First-principles data

compound, space group, functional, result
RbNbO(P2O7), P2_1/c, r2SCAN, V_zz(Rb) 3.77 ×10²¹ V/m²; quadrupole asymmetry parameter for rubidium 0.18; magnitude of the Rb quadrupole coupling constant 12.2 MHz; highest-frequency Rb NQR line 6.12 MHz; V_zz(Nb) -6.21 ×10²¹ V/m²; quadrupole asymmetry parameter for niobium 0.18
HfZr3BN3, Pm-3m, r2SCAN, V_zz(Hf) 0.00 ×10²¹ V/m²; V_zz(Zr) -9.39 ×10²¹ V/m²; quadrupole asymmetry parameter for zirconium 0.00; magnitude of the Zr quadrupole coupling constant 40.0 MHz; highest-frequency Zr NQR line 12.0 MHz; V_zz(B) 0.00 ×10²¹ V/m²